DFT results

ErNi2Al5 (space group Immm) by DFT-r2SCAN -> atomic volume 15.9 Å³ per atom